Ho3Sb5O12 (space group I-43m) | HSE (remark: 4f levels left out) | computed band gap: 4.23 eV
LiFeO2 (space group P63mc) | HSE | computed band gap: 2.45 eV
tetragonal Ga2IrLiMg3Pt (space group P-4m2, No. 115) | r2SCAN+rVV10 | bulk modulus: 113 GPa
Rb2ZnSnO4 (space group Pca21) | HSE | computed least direct gap: 3.70 eV | computed band gap with spin-orbit coupling: 3.69 eV
tetragonal Ba4Cu5La2O14Ta (space group P4/mbm, No. 127) | GGA-PBEsol | bulk modulus: 110 GPa
ZnNiP2S6 (space group P21) | HSE | computed least direct gap: 2.77 eV
orthorhombic O5SrTi2 (space group Pmmn, No. 59) | HSE | formation energy: -3.26 eV per atom
monoclinic Pt11Rh14Sn3 (space group C2/m, No. 12) | r²SCAN (remark: the magnetic order is undecided) | net magnetic moment: 0.00 μB per atom
tetragonal AgAsBa2HfO3 (space group P4/nmm, No. 129) | HSE | computed band gap: 0.41 eV
SiC (space group Pbca) | HSE | computed least direct gap: 3.95 eV | density: 3.10 g/cm³ | energy above competing phases: 95 meV/atom [experiment: SiC (cubic, F-43m): smallest direct gap 6.0 eV (300 K); SiC (phase not stated): density 3.21 g/cm³ (300 K)]
monoclinic Se4Te2W3 (space group C2/m, No. 12) | r²SCAN | net magnetic moment: 0.00 μB per atom
triclinic HN16Zr12 (space group P1, No. 1), nonmagnetic calculation | r²SCAN | formation energy: -1.63 eV per atom
monoclinic Bi5GdGe5MnTe15 (space group Cm, No. 8) | r2SCAN+rVV10 | volume: 31.2 Å³ per atom
LiVO2(OH)2 (space group C2) | r2SCAN+rVV10 | volume: 10.8 Å³ per atom
orthorhombic BaLu2O4 (space group Cmcm, No. 63) | r²SCAN | volume: 15.1 Å³ per atom
trigonal F6TbY (space group P321, No. 150) | r²SCAN | shear modulus: 60 GPa | Young's modulus: 157 GPa
hexagonal AlCu3O6Sc2 (space group P63/mcm, No. 193) | r²SCAN | density: 4.75 g/cm³ | energy above competing phases: 39 meV/atom | cohesive energy: 5.82 eV/atom
cubic CuS8Sc5 (space group F-43m, No. 216), (310) slab | r²SCAN | surface energy: 0.66 J/m²
monoclinic Be3CdHgSe5 (space group Cc, No. 9) | r2SCAN+rVV10 | binding energy of a hydrogen-like donor: 28.0 meV | orbital radius of a hydrogen-like donor: 24.2 Å | static permittivity that screens a point charge: 10.6
orthorhombic Ag2O10UW2 (space group Pnma, No. 62), (001) slab | r²SCAN | surface energy: 0.39 J/m²
cubic N4SnZr2 (space group Fd-3m, No. 227), (211) slab | r2SCAN+rVV10 | surface energy: 1.98 J/m²
orthorhombic GaReSi (space group Fdd2, No. 43) | r2SCAN+rVV10 | density: 11.64 g/cm³ | cohesive energy: 5.49 eV/atom
FeNi15Zn4 (space group P-1) | r²SCAN | computed band gap: 0.00 eV
GaS (space group P-62c) | r2SCAN+rVV10 | density: 3.79 g/cm³ | energy above competing phases: 8 meV/atom | cohesive energy: 3.82 eV/atom [experiment: GaS (P63/mmc): density 3.86 g/cm³ (298 K)]
orthorhombic La2MgO4 (space group Pbam, No. 55), (111) slab | r²SCAN | surface energy: 0.75 J/m²
tetragonal GaO3ScSiSr2 (space group P4/nmm, No. 129) | r2SCAN+rVV10 | formation energy: -2.48 eV per atom
trigonal Au6B2Pt9 (space group P31m, No. 157) | r²SCAN | volume: 15.2 Å³ per atom
Na6Mg(SO4)4 (space group P1), (2-12) surface | r2SCAN+rVV10 (remark: a learned potential puts a cut that couldn't be used 0.18 J/m² lower) | semilocal ionisation energy: 7.13 eV | semilocal electron affinity: 1.08 eV
CoAl32N31 (space group P-43m), neutral N vacancy, N-rich | r²SCAN | formation energy: 2.76 eV
orthorhombic CoGe2Yb (space group Cmcm, No. 63), (131) slab, nonmagnetic calculation | r²SCAN | surface energy: 1.13 J/m²
tetragonal Cs6F2Na3 (space group P4/mbm, No. 127) | r2SCAN+rVV10 | volume: 50.8 Å³ per atom
Ni3CoO6 (space group Pc) | r²SCAN | density: 6.24 g/cm³ | energy above competing phases: 6 meV/atom | cohesive energy: 4.71 eV/atom